Relaxed structures from a DFT study of these cases:
- an N vacancy with added 2 H near the interface of Si3N4 on the polar faces of Al0.25Ga0.75N
- an N vacancy near the interface of Si3N4 on the polar faces of Al0.25Ga0.75N

They can include metastable forms and reference structures, such as a clean host or a free molecule. Learned potentials proposed many of the starting structures, and made any amorphous part.

A periodic cell (Al20Ga55H23N145Si50, charge +3), relaxed in r2SCAN:
293
Lattice="11.4786 0 0 -0.4415 11.4701 0 -0.3003 -0.2072 23.7841" pbc="T T T"
H 7.277 10.315 0.028
N 10.194 1.202 0.479
N 0.04 6.633 0.549
N 9.175 4.411 0.688
N 6.99 1.984 0.799
N 3.833 2.717 0.839
N 0.747 3.525 0.845
N 6.089 5.031 0.773
N 2.125 8.899 0.85
N 10.56 9.681 0.83
N 4.304 11.082 0.781
N 8.305 7.373 0.931
N 5.245 8.046 0.92
N 1.636 0.417 0.962
N 3.1 5.809 0.983
N 7.467 10.424 1.014
Ga 8.743 2.501 1.234
Al 0.402 1.68 1.349
Ga 10.139 7.859 1.333
Al 9.248 10.971 1.311
Ga 6.535 0.279 1.419
Ga 3.362 0.895 1.432
Ga 5.687 3.194 1.395
Ga 10.951 4.876 1.402
Ga 7.835 5.573 1.445
Ga 1.786 7.053 1.375
Al 0.837 10.187 1.412
Ga 2.576 4.093 1.452
Al 4.769 6.274 1.453
Ga 6.987 8.635 1.545
Ga 3.902 9.333 1.494
N 9.226 10.938 3.243
N 0.355 1.755 3.273
N 8.79 2.521 3.259
N 10.966 4.849 3.327
N 10.101 7.844 3.31
N 0.855 10.075 3.333
N 6.528 0.207 3.377
N 3.493 0.955 3.387
N 5.663 3.326 3.364
N 2.578 4.051 3.408
N 7.829 5.552 3.38
N 4.833 6.333 3.386
N 1.731 7.113 3.392
N 3.897 9.321 3.429
N 6.95 8.616 3.464
Ga 1.685 0.446 3.895
Ga 10.095 1.247 3.927
Ga 6.997 2.016 3.912
Ga 0.809 3.514 3.947
Ga 9.2 4.289 3.943
Al 3.048 5.825 3.896
Ga 10.543 9.653 3.925
Ga 3.906 2.752 3.974
Al 6.093 5.058 3.971
Ga -0.034 6.612 3.987
Ga 8.329 7.346 3.97
Al 5.217 8.083 4.011
Al 2.137 8.86 3.988
Ga 7.453 10.438 3.961
Ga 4.344 11.145 4.023
N 3.009 5.837 5.844
N 1.694 0.454 5.889
N 10.095 1.235 5.894
N 6.989 1.96 5.902
N 3.901 2.748 5.931
N 0.783 3.536 5.916
N 9.25 4.309 5.919
N 6.123 5.047 5.875
N 8.337 7.369 5.935
N 5.195 8.135 5.908
N 2.162 8.853 5.905
N 10.528 9.648 5.905
N 7.418 10.456 5.935
N -0.032 6.559 5.985
N 4.367 11.131 5.988
Al 6.541 0.221 6.515
Ga 3.453 0.963 6.542
Ga 0.388 1.729 6.527
Ga 8.756 2.502 6.492
Ga 5.673 3.256 6.514
Ga 2.578 4.044 6.492
Al 10.989 4.782 6.486
Ga 7.881 5.571 6.491
Ga 4.782 6.32 6.488
Al 1.742 7.093 6.451
Ga 10.11 7.869 6.505
Ga 6.976 8.651 6.494
Al 3.89 9.374 6.511
Ga 0.83 10.146 6.528
Ga 9.203 10.932 6.521
N 6.525 0.229 8.433
N 11.014 4.706 8.406
N 1.808 7.086 8.365
N 3.903 9.337 8.415
N 3.42 1.001 8.523
N 0.418 1.662 8.519
N 8.748 2.529 8.452
N 5.637 3.291 8.49
N 2.622 3.999 8.48
N 7.845 5.586 8.477
N 4.864 6.321 8.469
N 9.92 8.079 8.513
N 6.913 8.651 8.486
N 0.832 10.179 8.529
N 9.18 10.974 8.489
Ga 9.2 4.31 9.017
Al 6.114 5.024 9.035
Al 5.189 8.103 9.014
Ga 10.075 1.276 9.095
Ga 6.975 2.005 9.079
Al 3.913 2.745 9.09
Ga 0.891 3.417 9.127
Ga 3.12 5.776 9.078
Ga 0.331 6.243 9.073
Ga 8.19 7.38 9.101
H 10.496 7.533 9.142
Ga 2.15 8.872 9.112
Ga 7.412 10.447 9.069
Ga 4.304 11.143 9.053
Al 1.731 0.441 9.157
Ga 10.538 9.846 9.201
N 9.2 4.331 10.946
N 6.131 5.012 10.938
N -0.023 6.625 10.915
N 5.206 8.082 10.912
N 10.065 1.308 11.047
N 3.907 2.766 10.996
N 2.962 5.836 11.026
N 7.434 10.41 11.042
N 4.259 11.05 11.001
N 1.681 0.443 11.087
N 7.041 1.983 11.06
N 0.827 3.48 11.131
N 2.176 8.802 11.08
N 10.531 9.758 11.232
Ga 10.975 4.817 11.539
Ga 10.083 7.904 11.493
Ga 6.445 0.182 11.597
Al 8.777 2.576 11.574
Ga 5.664 3.213 11.647
Ga 7.845 5.571 11.562
Ga 4.776 6.27 11.567
Ga 6.926 8.647 11.553
Al 3.921 9.284 11.608
Ga 3.473 0.97 11.712
Al 0.351 1.689 11.663
Al 1.7 7.079 11.684
Ga 2.616 4.043 11.794
Ga 9.105 11.069 11.781
Ga 0.97 10.13 11.881
H 0.211 1.477 13.233
H 3.688 1.119 13.286
N 6.087 0.018 13.424
N 8.947 2.967 13.371
N 10.812 5.22 13.442
N 8.152 5.813 13.432
N 6.978 8.263 13.401
N 5.023 6.107 13.45
N 1.412 7.154 13.541
N 10.01 7.844 13.477
N 4.06 8.708 13.546
N 5.568 3.149 13.719
N 2.946 4.296 13.654
N 9.019 0.012 13.795
H 10.219 8.799 13.791
N 1.547 9.818 13.81
H -0.008 4.531 13.895
Si 9.173 4.568 13.932
H 4.273 9.639 13.948
H 6.539 3.388 13.951
Si 8.333 7.409 14.035
Si 5.464 7.62 14.046
Si 4.548 4.656 14.222
Si -0.127 6.769 14.161
H 0.442 2.648 14.29
Si 2.398 8.359 14.333
H 9.323 11.021 14.371
Si 5.587 1.351 14.463
Si 6.95 11.214 14.495
Si 8.833 1.748 14.568
N 0.536 3.418 14.966
N 7.257 1.411 15.134
Si 2.17 3.902 15.122
Si 0.907 10.617 15.117
N 1.514 0.817 15.37
N 10.67 10.629 15.511
N 9.205 4.342 15.589
N 3.368 2.744 15.695
N 5.7 7.67 15.741
N 8.476 7.889 15.69
N 4.65 0.467 15.767
N 10.097 1.844 15.751
N 6.59 10.189 15.777
N 4.705 4.843 15.941
N -0.386 6.796 15.864
Si 10.618 3.46 16.031
N 2.813 8.047 15.996
Si -0.113 0.801 16.138
Si 3.014 1.188 16.15
H 9.034 5.109 16.228
N 1.942 5.264 16.234
Si 7.032 8.614 16.312
N 1.287 10.018 16.741
Si 4.533 3.351 16.846
Si 9.803 7.588 16.771
Si 4.376 7.93 16.753
Si 5.265 10.876 16.793
H 6.436 2.091 16.946
Si 0.503 5.741 17.032
Si 3.436 5.402 17.057
Si -0.365 10.194 17.155
N 4.245 9.577 17.375
N 11.072 4.21 17.465
Si 2.51 9.17 17.47
N 5.688 2.373 17.583
H 6.811 6.042 17.687
N -0.157 0.31 17.845
N 2.578 1.364 17.787
N 10.292 8.917 17.789
N 9.391 6.425 17.932
N 4.054 6.708 17.947
N 6.843 0.127 18.03
N 3.476 4.01 18.045
N 7.086 8.772 18.009
H 2.048 0.617 18.211
N 0.599 6.754 18.439
H 8.713 2.143 18.57
Si 7.919 5.986 18.656
Si 7.366 10.37 18.746
Si 2.667 2.737 18.802
Si 10.057 3.882 18.922
Si 5.897 1.284 19.023
N 9.647 2.204 18.965
N 8.355 4.426 19.2
Si 10.562 6.51 19.233
N 2.102 8.853 19.189
Si 10.358 0.684 19.282
N 8.976 10.673 19.355
Si 10.102 9.298 19.507
Si 6.499 8.127 19.584
Si 4.274 6.279 19.685
N 4.971 -0.068 19.809
N 1.299 3.031 19.831
Si 1.602 7.272 19.805
N 10.933 4.977 19.931
N 3.827 2.297 19.963
N 5.422 4.904 20.015
N 2.561 5.864 20.124
N 7.496 6.861 20.101
N 4.888 7.926 20.122
N 6.404 2.478 20.237
N 9.89 7.769 20.166
N 6.638 9.756 20.177
Si 7.111 4.045 20.305
N 2.136 0.324 20.361
N -0.033 9.892 20.446
Si 1.713 10.07 20.442
Si 1.128 4.656 20.481
Si 4.894 3.372 20.618
Si 3.77 0.74 20.655
Si 4.775 9.737 20.665
Si 1.122 1.597 20.917
N 10.983 0.936 20.996
H -0.394 10.704 20.966
Si 8.691 7.373 21.332
N 0.699 7.372 21.413
H 0.157 8.236 21.375
N 3.131 9.88 21.533
Si 7.256 10.096 21.78
N 8.363 0.285 22.012
N 7.345 4.328 22.041
N 0.774 4.833 22.191
N 9.547 6.032 22.221
N 8.205 8.748 22.181
H 7.554 0.838 22.322
N 4.068 0.945 22.332
N 4.502 3.652 22.27
N 5.526 10.147 22.266
Si 9.8 1.258 22.375
N 1.662 2.296 22.403
N 10.104 3.038 22.381
H 5.464 6.148 22.399
Si -0.164 6.245 22.507
Si 8.956 4.408 22.693
Si 5.76 4.758 22.801
Si 4.046 10.83 22.814
Si 3.42 2.415 22.901
Si 0.366 3.352 22.902
H 1.9 8.672 23.612
H 10.206 9.449 23.589
H 7.947 7.326 23.703
H 4.977 7.898 23.682

A periodic cell (Al20Ga55H23N145Si50, charge +3), relaxed in r2SCAN:
293
Lattice="11.4786 0 0 -0.4415 11.4701 0 -0.3003 -0.2072 23.7841" pbc="T T T"
H 7.275 10.311 0.03
N 10.192 1.198 0.483
N 0.036 6.627 0.548
N 9.174 4.404 0.687
N 6.989 1.978 0.806
N 3.831 2.711 0.839
N 0.743 3.52 0.845
N 6.086 5.023 0.77
N 2.117 8.893 0.845
N 10.555 9.677 0.827
N 4.302 11.078 0.779
N 8.3 7.366 0.929
N 5.239 8.039 0.916
N 1.632 0.412 0.97
N 3.091 5.801 0.985
N 7.464 10.417 1.018
Ga 8.744 2.495 1.23
Al 0.398 1.676 1.348
Ga 10.137 7.853 1.322
Al 9.245 10.966 1.31
Ga 6.531 0.272 1.415
Ga 3.361 0.889 1.427
Ga 5.683 3.188 1.391
Ga 2.57 4.083 1.448
Ga 10.947 4.872 1.4
Ga 7.831 5.564 1.436
Al 4.764 6.263 1.442
Ga 1.779 7.047 1.37
Al 0.83 10.181 1.41
Ga 6.982 8.627 1.539
Ga 3.894 9.329 1.481
N 9.224 10.929 3.247
N 0.35 1.748 3.275
N 8.787 2.513 3.262
N 10.958 4.843 3.329
N 10.099 7.837 3.301
N 0.845 10.066 3.335
N 6.525 0.197 3.379
N 3.49 0.943 3.387
N 5.659 3.314 3.365
N 2.57 4.038 3.404
N 7.823 5.538 3.371
N 4.823 6.315 3.373
N 1.722 7.105 3.39
N 3.885 9.316 3.416
N 6.942 8.602 3.464
Ga 1.68 0.438 3.89
Ga 10.091 1.24 3.927
Ga 6.995 2.007 3.908
Ga 0.801 3.509 3.944
Ga 9.194 4.281 3.944
Al 3.036 5.813 3.884
Ga 8.334 7.326 3.948
Ga 10.537 9.638 3.929
Ga 7.451 10.428 3.948
Ga 3.9 2.742 3.969
Al 6.088 5.047 3.963
Ga -0.043 6.606 3.989
Al 5.195 8.066 3.981
Al 2.128 8.852 3.982
Ga 4.341 11.134 4.019
N 2.988 5.822 5.832
N 1.692 0.444 5.889
N 10.091 1.226 5.897
N 6.99 1.945 5.907
N 3.894 2.735 5.927
N 0.771 3.532 5.915
N 9.24 4.304 5.924
N 6.116 5.034 5.867
N 8.341 7.344 5.909
N 5.161 8.108 5.87
N 2.154 8.846 5.899
N 10.519 9.629 5.921
N 7.417 10.429 5.936
N -0.047 6.557 5.993
N 4.375 11.117 5.994
Al 1.731 7.087 6.446
Ga 6.959 8.597 6.379
Al 6.551 0.203 6.505
Ga 3.455 0.949 6.54
Ga 0.389 1.724 6.521
Ga 8.755 2.499 6.495
Ga 5.666 3.244 6.502
Ga 2.566 4.03 6.487
Al 10.979 4.778 6.491
Ga 7.869 5.566 6.504
Ga 4.759 6.294 6.467
Ga 10.088 7.854 6.538
Al 3.881 9.359 6.498
Ga 0.826 10.137 6.528
Ga 9.201 10.921 6.508
N 6.553 0.215 8.447
N 11.001 4.723 8.413
N 4.809 6.254 8.449
N 1.798 7.087 8.36
N 6.785 8.487 8.354
N 3.898 9.322 8.406
N 3.439 0.981 8.521
N 0.446 1.681 8.514
N 8.752 2.537 8.46
N 5.625 3.279 8.478
N 2.61 3.975 8.473
N 7.815 5.613 8.482
H 6.532 9.466 8.495
N 0.836 10.179 8.526
N 9.254 11.012 8.484
N 9.867 8.076 8.568
Ga 9.181 4.34 9.026
Al 6.095 5.011 9.035
Al 5.073 7.998 9.016
Ga 10.134 1.335 9.109
Ga 6.967 2.051 9.09
Al 3.905 2.732 9.094
Ga 0.883 3.44 9.14
Ga 3.074 5.742 9.082
Ga 0.287 6.293 9.057
Ga 2.14 8.869 9.12
Ga 4.304 11.121 9.075
Al 1.742 0.441 9.159
Ga 10.562 9.827 9.228
Ga 8.129 7.39 9.252
H 10.362 7.509 9.254
Ga 7.587 10.829 9.268
N 9.186 4.342 10.95
N 6.104 4.982 10.934
N -0.007 6.639 10.91
N 5.191 8.062 10.89
N 3.903 2.758 10.996
N 2.958 5.82 11.025
N 4.272 11.04 11.012
N 1.694 0.456 11.08
N 10.067 1.306 11.057
N 7.041 1.974 11.062
N 0.815 3.49 11.137
N 2.184 8.803 11.081
N 7.462 10.411 11.1
N 10.574 9.816 11.232
Ga 6.98 8.55 11.489
Ga 6.439 0.178 11.642
Al 8.782 2.581 11.587
Ga 10.963 4.84 11.559
Ga 7.798 5.538 11.604
Ga 4.767 6.253 11.574
Al 3.936 9.268 11.62
Ga 3.475 0.97 11.724
Al 0.359 1.696 11.671
Ga 5.652 3.2 11.663
Al 1.72 7.07 11.696
Ga 10.336 8.006 11.691
Ga 2.609 4.036 11.809
Ga 1.018 10.162 11.915
Ga 9.151 11.071 11.884
H 0.222 1.449 13.236
H 3.649 1.1 13.288
N 8.955 2.959 13.38
N 8.109 5.791 13.45
N 5.025 6.105 13.447
N 6.998 8.258 13.364
N 6.1 0.032 13.454
N 10.816 5.206 13.452
N 1.395 7.168 13.535
N 10.008 7.814 13.486
N 4.072 8.7 13.54
N 5.582 3.144 13.731
N 2.956 4.291 13.659
N 9.048 0.005 13.828
N 1.585 9.843 13.815
H 6.554 3.396 13.948
H -0.003 4.526 13.893
Si 9.172 4.573 13.936
H 4.279 9.629 13.95
Si 8.399 7.434 14
Si 5.495 7.62 14.031
Si -0.185 6.824 14.149
Si 4.557 4.659 14.231
H 0.457 2.64 14.316
Si 2.397 8.356 14.329
H 9.348 10.996 14.415
Si 5.624 1.362 14.504
Si 6.973 11.208 14.514
Si 8.858 1.751 14.589
N 0.553 3.409 14.987
Si 2.179 3.905 15.133
Si 0.902 10.618 15.119
N 7.286 1.407 15.161
N 1.532 0.818 15.377
N 10.674 10.658 15.527
N 9.208 4.338 15.595
N 3.384 2.747 15.701
N 5.704 7.672 15.729
N 8.471 7.869 15.688
N 4.67 0.476 15.781
N 10.115 1.852 15.771
N 6.602 10.182 15.787
N 4.715 4.848 15.947
N -0.382 6.797 15.869
Si 10.627 3.471 16.038
N 2.819 8.047 15.992
Si -0.09 0.814 16.157
Si 3.029 1.19 16.154
H 9.031 5.111 16.227
N 1.951 5.267 16.24
Si 7.045 8.598 16.308
Si 4.382 7.931 16.743
N 1.286 10.013 16.74
Si 9.803 7.59 16.759
Si 5.276 10.869 16.799
Si 4.545 3.356 16.855
H 6.455 2.102 16.961
Si 0.507 5.755 17.024
Si 3.442 5.405 17.061
Si -0.365 10.198 17.156
N 4.249 9.575 17.373
N 11.08 4.219 17.472
Si 2.513 9.167 17.465
N 5.702 2.381 17.593
H 6.813 6.042 17.691
N 2.591 1.365 17.791
N 10.292 8.919 17.789
N -0.139 0.315 17.864
N 9.396 6.432 17.934
N 4.063 6.712 17.946
N 6.851 0.125 18.035
N 7.088 8.768 18.01
N 3.486 4.013 18.052
H 2.049 0.622 18.207
N 0.605 6.758 18.442
H 8.724 2.146 18.568
Si 7.926 5.989 18.654
Si 7.374 10.366 18.746
Si 2.672 2.74 18.804
Si 10.064 3.887 18.923
Si 5.908 1.282 19.027
N 9.654 2.207 18.974
N 8.359 4.428 19.201
Si 10.566 6.514 19.229
N 2.11 8.853 19.189
Si 10.364 0.685 19.286
N 8.98 10.674 19.359
Si 10.108 9.298 19.503
Si 6.503 8.124 19.582
Si 4.278 6.281 19.683
N 4.978 -0.068 19.812
N 1.302 3.031 19.833
Si 1.606 7.274 19.803
N 10.936 4.983 19.936
N 3.827 2.299 19.97
N 5.426 4.904 20.021
N 2.566 5.865 20.126
N 7.499 6.86 20.104
N 4.893 7.926 20.126
N 6.408 2.477 20.243
N 9.895 7.771 20.17
N 6.643 9.753 20.178
Si 7.114 4.047 20.302
N 2.141 0.324 20.363
N -0.027 9.89 20.448
Si 1.718 10.068 20.439
Si 1.131 4.658 20.479
Si 4.898 3.372 20.619
Si 3.774 0.741 20.654
Si 4.781 9.733 20.665
Si 1.127 1.596 20.916
N 10.987 0.934 21.002
H -0.389 10.699 20.971
Si 8.694 7.373 21.33
N 0.704 7.372 21.419
H 0.162 8.236 21.378
N 3.135 9.878 21.534
Si 7.261 10.092 21.78
N 8.366 0.282 22.014
N 7.346 4.327 22.042
N 0.778 4.831 22.193
N 9.547 6.03 22.223
N 8.207 8.745 22.188
H 7.554 0.837 22.311
N 4.072 0.943 22.334
N 4.503 3.651 22.273
N 5.53 10.144 22.268
Si 9.803 1.256 22.37
N 1.664 2.292 22.406
N 10.105 3.035 22.383
H 5.466 6.148 22.403
Si -0.164 6.242 22.501
Si 8.957 4.406 22.69
Si 5.761 4.755 22.796
Si 4.048 10.827 22.809
Si 3.421 2.413 22.898
Si 0.366 3.35 22.9
H 1.885 8.665 23.606
H 10.199 9.447 23.585
H 7.943 7.322 23.701
H 4.974 7.891 23.679

A periodic cell (Al20Ga55H23N145Si50, charge +2, net moment 1 μB), relaxed in r2SCAN:
293
Lattice="11.4786 0 0 -0.4415 11.4701 0 -0.3003 -0.2072 23.7841" pbc="T T T"
H 7.288 10.298 0.031
N 10.196 1.193 0.48
N 0.041 6.626 0.548
N 9.173 4.403 0.688
N 6.989 1.972 0.792
N 3.829 2.709 0.842
N 0.748 3.517 0.845
N 6.086 5.02 0.776
N 10.563 9.674 0.831
N 4.302 11.074 0.786
N 8.303 7.364 0.93
N 5.244 8.037 0.922
N 2.125 8.892 0.854
N 1.635 0.409 0.957
N 3.098 5.801 0.961
N 7.471 10.413 1.017
Ga 8.741 2.491 1.244
Ga 10.138 7.852 1.339
Al 9.252 10.96 1.322
Ga 6.538 0.268 1.427
Ga 3.358 0.887 1.444
Al 0.404 1.673 1.359
Ga 5.686 3.181 1.401
Ga 10.951 4.868 1.407
Ga 1.788 7.044 1.385
Al 0.838 10.181 1.423
Ga 2.576 4.092 1.463
Ga 7.833 5.564 1.452
Al 4.762 6.265 1.458
Ga 3.901 9.324 1.505
Ga 6.987 8.624 1.554
N 9.23 10.926 3.247
N 0.358 1.749 3.278
N 8.791 2.506 3.257
N 10.966 4.842 3.323
N 10.101 7.835 3.303
N 0.857 10.068 3.339
N 6.529 0.194 3.379
N 3.49 0.946 3.393
N 5.661 3.311 3.363
N 2.575 4.05 3.414
N 7.824 5.538 3.379
N 4.823 6.323 3.385
N 1.73 7.106 3.388
N 3.897 9.312 3.434
N 6.949 8.604 3.466
Ga 1.682 0.438 3.918
Ga 10.099 1.233 3.941
Ga 6.998 2.003 3.923
Ga 9.204 4.276 3.948
Al 3.039 5.823 3.925
Ga 10.546 9.636 3.942
Ga 3.9 2.745 3.986
Ga 0.804 3.512 3.966
Al 6.084 5.046 3.974
Ga -0.037 6.606 4.003
Ga 8.333 7.334 3.978
Al 5.218 8.071 4.022
Al 2.136 8.85 4.004
Ga 7.457 10.423 3.973
Ga 4.344 11.135 4.035
N 1.692 0.45 5.901
N 10.102 1.217 5.9
N 6.99 1.944 5.902
N 3.892 2.741 5.935
N 0.777 3.539 5.929
N 9.257 4.289 5.908
N 6.101 5.03 5.867
N 2.993 5.84 5.862
N 8.334 7.345 5.925
N 5.198 8.121 5.914
N 2.165 8.846 5.914
N 10.534 9.629 5.911
N 7.427 10.438 5.939
N -0.041 6.561 5.97
N 4.37 11.12 5.994
Al 6.55 0.2 6.523
Ga 8.762 2.486 6.498
Ga 5.668 3.239 6.519
Ga 2.571 4.044 6.517
Al 10.987 4.797 6.52
Ga 7.873 5.541 6.475
Ga 4.77 6.31 6.511
Al 1.716 7.092 6.496
Ga 6.987 8.625 6.509
Al 3.895 9.359 6.524
Ga 9.217 10.909 6.54
Ga 3.453 0.954 6.556
Ga 0.389 1.732 6.553
Ga 10.091 7.859 6.563
Ga 0.832 10.138 6.551
N 6.546 0.197 8.435
N 11.002 4.793 8.426
N 7.819 5.512 8.421
N 1.716 7.097 8.4
N 3.928 9.321 8.425
N 3.427 0.993 8.531
N 0.428 1.7 8.538
N 8.76 2.486 8.45
N 5.628 3.255 8.487
N 2.617 4.006 8.494
N 4.825 6.305 8.487
N 6.961 8.603 8.486
N 0.846 10.187 8.541
N 9.224 10.914 8.502
N 10.05 7.893 8.556
Ga 9.214 4.286 8.988
Al 6.092 4.997 9.017
Ga -0.047 6.605 9.032
Al 5.225 8.081 9.018
Ga 4.318 11.131 9.05
Ga 10.099 1.237 9.099
Ga 6.985 1.979 9.075
Al 3.897 2.747 9.093
Ga 0.85 3.514 9.123
Ga 3.015 5.813 9.08
Ga 8.258 7.292 9.092
Ga 2.157 8.86 9.11
Ga 7.445 10.405 9.067
Al 1.727 0.456 9.17
Ga 10.561 9.704 9.197
N 9.203 4.348 10.924
N 6.114 4.962 10.924
N 5.26 8.078 10.921
N 10.078 1.332 11.047
N 3.903 2.771 11.01
N -0.037 6.69 10.973
N 7.471 10.382 11.034
N 4.281 11.046 11.002
N 1.724 0.489 11.115
N 7.05 1.955 11.059
N 0.827 3.523 11.14
N 2.973 5.863 11.058
N 2.204 8.818 11.09
N 10.621 9.841 11.258
Ga 7.872 5.708 11.368
Ga 10.976 4.891 11.495
Ga 4.805 6.264 11.467
Ga 10.075 8.009 11.535
Ga 7.1 8.534 11.49
Ga 6.489 0.132 11.585
Al 8.781 2.601 11.551
Ga 5.68 3.199 11.611
Al 3.959 9.267 11.581
Ga 3.515 0.977 11.689
Al 0.361 1.73 11.655
Al 1.672 7.1 11.675
Ga 9.146 11.07 11.747
Ga 2.612 4.07 11.779
Ga 1.002 10.161 11.872
H 0.22 1.532 13.23
H 3.888 1.159 13.306
N 6.09 -0.066 13.411
N 8.916 2.978 13.357
N 10.783 5.244 13.43
H 6.269 5.782 13.398
N 8.125 5.847 13.368
N 6.993 8.279 13.407
N 5.249 6.03 13.451
N 4.058 8.648 13.547
N 1.421 7.15 13.563
N 10.051 7.884 13.56
N 5.574 3.131 13.708
N 2.958 4.358 13.666
N 9.017 0.021 13.789
N 1.588 9.832 13.83
H 6.55 3.334 13.949
H -0.042 4.55 13.862
Si 9.144 4.591 13.88
H 10.248 8.824 13.923
H 4.276 9.591 13.926
Si 8.368 7.432 14.023
Si 5.498 7.694 14.056
Si -0.129 6.778 14.167
H 0.433 2.677 14.265
Si 4.551 4.559 14.252
Si 2.385 8.354 14.346
Si 5.527 1.285 14.39
H 9.327 11.035 14.352
Si 8.806 1.748 14.541
Si 6.955 11.199 14.486
N 0.53 3.435 14.959
N 7.22 1.396 15.092
Si 2.155 3.924 15.125
Si 0.916 10.624 15.121
N 1.505 0.828 15.365
N 10.675 10.63 15.509
N 9.185 4.366 15.551
N 10.077 1.855 15.733
N 3.362 2.753 15.683
N 5.696 7.673 15.748
N 8.472 7.875 15.703
N 4.63 0.449 15.756
N 6.595 10.184 15.787
N -0.376 6.786 15.882
Si 10.591 3.478 16.001
N 4.723 4.834 15.951
N 2.813 8.047 16.013
Si -0.131 0.81 16.122
Si 3.006 1.192 16.139
H 9.022 5.137 16.188
N 1.947 5.262 16.256
Si 7.04 8.611 16.322
Si 9.809 7.582 16.774
Si 4.374 7.933 16.767
N 1.291 10.035 16.753
Si 5.264 10.875 16.787
H 6.411 2.055 16.918
Si 4.532 3.337 16.85
Si 0.497 5.736 17.039
Si 3.444 5.395 17.069
Si -0.366 10.202 17.153
N 4.247 9.577 17.387
N 11.05 4.207 17.451
Si 2.509 9.175 17.475
N 5.683 2.35 17.575
H 6.81 6.046 17.69
N -0.171 0.32 17.836
N 2.578 1.368 17.779
N 10.298 8.918 17.79
N 9.391 6.428 17.943
N 6.844 0.122 18.032
N 3.484 4 18.05
N 4.07 6.699 17.954
N 7.085 8.767 18.019
H 2.043 0.62 18.194
H 8.711 2.135 18.547
N 0.598 6.746 18.451
Si 7.918 5.987 18.658
Si 7.364 10.366 18.749
Si 2.666 2.731 18.805
Si 10.047 3.878 18.911
Si 5.899 1.277 19.023
N 9.634 2.201 18.969
N 8.347 4.424 19.197
Si 10.56 6.504 19.241
N 2.102 8.847 19.192
Si 10.353 0.685 19.28
N 8.975 10.67 19.356
Si 10.103 9.295 19.506
Si 6.499 8.124 19.593
Si 4.277 6.275 19.694
N 4.97 -0.071 19.811
N 1.296 3.026 19.828
Si 1.601 7.266 19.81
N 10.926 4.966 19.927
N 3.824 2.291 19.966
N 5.42 4.899 20.018
N 2.562 5.858 20.125
N 7.495 6.857 20.107
N 4.888 7.923 20.13
N 6.4 2.475 20.233
N 9.89 7.768 20.172
N 6.636 9.755 20.181
Si 7.108 4.042 20.306
N 2.136 0.32 20.357
N -0.033 9.89 20.447
Si 1.713 10.066 20.443
Si 1.12 4.648 20.481
Si 4.892 3.366 20.621
Si 3.769 0.735 20.659
Si 4.774 9.736 20.67
Si 1.12 1.592 20.916
N 10.981 0.933 20.994
H -0.395 10.704 20.964
Si 8.691 7.37 21.337
N 0.698 7.365 21.416
H 0.157 8.229 21.378
N 3.129 9.878 21.534
Si 7.254 10.095 21.785
N 8.36 0.282 22.016
N 7.343 4.321 22.041
N 0.77 4.826 22.189
N 9.546 6.026 22.22
N 8.201 8.745 22.18
H 7.556 0.83 22.348
N 4.065 0.939 22.335
N 4.501 3.643 22.272
N 5.522 10.145 22.268
Si 9.8 1.252 22.383
N 1.662 2.291 22.4
N 10.104 3.032 22.382
H 5.459 6.136 22.4
Si -0.165 6.239 22.515
Si 8.954 4.4 22.698
Si 5.758 4.748 22.808
Si 4.043 10.825 22.822
Si 3.417 2.408 22.907
Si 0.365 3.345 22.906
H 1.899 8.666 23.617
H 10.213 9.446 23.591
H 7.942 7.313 23.703
H 4.976 7.889 23.685
